Simulation summary

When orthorhombic GaSi [Pmma] is calculated with r2SCAN, the magnetic moment is 0.00 μB per atom.
We ran r2SCAN+U on monoclinic Zn₂Ti₂O₅ [P2₁/m] (remark: the magnetic order is undecided) and found that its magnetic moment is 0.22 μB per atom.
When monoclinic AuScHfO₅ [P2₁] is calculated with r2SCAN, the magnetic moment is 0.00 μB per atom.
We ran r2SCAN on tetragonal SrNbWO₆ [P4₂/mmc] and found that its magnetic moment is 0.00 μB per atom.
When rhombohedral La₈Zr₅Tc₃O₂₈ [R3̄m] is calculated with r2SCAN, the magnetic moment is 0.00 μB per atom.
We ran r2SCAN+U on NiScRhO5 [P21/c] and found that its magnetic moment is 0.08 μB per atom.
We ran r2SCAN on tetragonal BaHgICl [P4/nmm] and found that its magnetic moment is 0.00 μB per atom.
We ran r2SCAN+rVV10 on monoclinic Cr₂GeTe₃ [P2₁/m] (remark: the magnetic order is undecided) and found that its magnetic moment is 1.08 μB per atom.